Computed values

rhombohedral LaAlO3, ruthenium incorporated on the aluminum sublattice, with the pure elements as reservoirs / hybrid DFT (HSE06) (remark: a hybrid suits this metal reservoir poorly; not checked against measurements) / midgap formation energy 6.16 eV / defect charge state q (EF at midgap) 0.00 e / E_f(q = +2, EF = E_VBM) 1.84 eV / E_f(q = +1, EF = E_VBM) 3.58 eV / E_f(q = 0, EF = E_VBM) 6.16 eV / E_f(q = -1, EF = E_VBM) 9.55 eV
monoclinic P21/c Hf0.5Zr0.5O2 doped with 3.12% C on the cation sites, stress-free, one quasi-random Zr16Hf15CO64 cell / r2SCAN+rVV10 / mass density 7.718 g/cc / effective infrared-active mode frequency 354 cm^-1
oxygen interstitial in a-InGaZnO4, at a site where it rests at charge 0 as a peroxide ion, with O bonded to Ga at 2.00 Å, Zn at 2.28 Å, and O bonded to Ga at 1.93 Å, Zn at 2.14 Å, In at 2.43 Å, Fermi level at the conduction band minimum, against ½O2 / HSE06 (relaxed in HSE06) (remark: a learned potential made the glass; not checked against measurements, and a related check on crystals missed; one site in one model) / charged-state formation energy (q = 0) 0.80 eV
amorphous In-Ga-Zn oxide (In:Ga:Zn = 3:1:2), O atom (bonded to 3 In and 1 Ga; to 2 In and 1 Ga without the defect; 2.49 Å from the defect) at interstitial H (charge -1; as H on metal; nearest metals Zn at 1.7 Å, In at 1.9 Å, Ga at 2.4 Å, Zn at 3.2 Å and In at 3.3 Å) / DFT (r2SCAN) (remark: such values missed their lab check; a learned potential made the glass; usually not the lowest form at this charge) / ¹⁷O quadrupolar coupling constant C_Q -3.37 MHz / electric-field-gradient (EFG) asymmetry η 0.78
one adsorbed Ir atom on an Ta(110) substrate / transition-state theory on RPBE with r2SCAN+rVV10's prefactor (remark: the same calculation in r2SCAN+rVV10 missed its lab check on barriers) / per-path rate constant for hopping in the lowest-barrier direction at 25 °C 0.28 s⁻¹ / per-path rate constant for hopping in the lowest-barrier direction at 100 °C 96 s⁻¹ / per-path rate constant for hopping in the lowest-barrier direction at 250 °C 75000 s⁻¹ / per-path rate constant for hopping in the lowest-barrier direction at 400 °C 3e+06 s⁻¹
amorphous In-Ga-Zn-O (In:Ga:Zn = 1:3:2), O atom (bonded to 1 In and 2 Ga; 2.12 Å from the defect) at interstitial H (charge +1; as a hydroxyl; nearest metals Zn at 2.4 Å, In at 2.5 Å, In at 2.8 Å, Ga at 2.9 Å and Zn at 2.9 Å) / DFT (r2SCAN) (remark: such values missed their lab check; a learned potential made the glass) / ¹⁷O quadrupolar coupling constant C_Q 4.34 MHz / electric-field-gradient (EFG) asymmetry η 0.28
H at the coincidence interface of Ir(111) with Ti(0001), one solute atom per 1.02 nm², matched at 16:13 surface cells, rotated by 13.9°, Ti strained by 2.7% and 2.7% / DFT (r2SCAN) (remark: not checked against measurements; an idealized interface, with no sites tried inside the Ti; the interface's composition is only metastable; a lower structure may exist; the conductor would break within itself first) / free surface segregation energy, bulk Ir interstitial site → Ir fracture surface (negative when surface-bound) -1.53 eV
amorphous In-Ga-Zn-O (In:Ga:Zn = 4:1:1), Zn atom (bonded to 4 O; 3.37 Å from the defect) at interstitial H (charge -1; as H on metal; nearest metals In at 1.9 Å, In at 2.2 Å, In at 2.5 Å, In at 2.6 Å and Zn at 3.2 Å) / LAK on r2SCAN geometries (remark: such values missed their lab check; a learned potential made the glass; usually not the lowest form at this charge; includes a lasting rearrangement of the glass) / C_Q (e²qQ/h) of ⁶⁷Zn -21.5 MHz
gas-phase dissociative electron attachment e⁻ + SiH2(iPr) → SiH2 + iPr⁻ / r2SCAN-D4//ωB97X-D3(BJ) (remark: not checked against measurements) / 0 K thermochemical limit for the reaction 2.96 eV
otherwise H-covered (000-1) surface of 4H-SiC, reaction SiHCl(g) → SiHCl* (addition to dangling bonds; the Si atom bridges the two sites) at two neighbouring top atoms (bare C and bare C), 0.98 nm² cell / r2SCAN+rVV10 / interatomic distance of the shorter of the two new Si-C bonds after the reaction 1.93 Å / Si–C bond distance in the final state (FS) for the longer of the two new bonds 1.93 Å
reaction Al(N(CH3)2)* → Al* + N(CH3)2* on Al/Ni-terminated NiAl(110) precovered with 6.4 O per nm², 0.94 nm² cell / harmonic transition-state theory on optB88-vdW//rev-vdW-DF2 (remark: the same calculation in rev-vdW-DF2 missed its lab check on clean surfaces' barriers; the surface itself rearranges; the search may have missed a lower arrangement of the layer) / base-10 logarithm of the forward reaction rate constant in s⁻¹ at 200 °C -2.4 / base-10 logarithm of the forward reaction rate constant in s⁻¹ at 300 °C 0.1 / base-10 logarithm of the forward reaction rate constant in s⁻¹ at 400 °C 1.9 / log10(k_rev/s⁻¹) at 300 °C, per site at unit coverages 7.3
Ta at the symmetric Σ9 (221)[1-10] tilt GB in Cu (fcc), substituting for Cu, 1.3 solute atoms per nm² / LAK + Landauer transport (remark: the same calculation in r2SCAN missed its lab check on pure metals' clean boundaries; may not be converged) / ΔRA relative to the clean boundary 0.217 fΩ m² / ASR (area-specific resistance) 0.472 fΩ m² / ⟨R⟩, average electron reflection probability 34.9 % / Landauer G/A 0.7402 ×10¹⁵ S/m²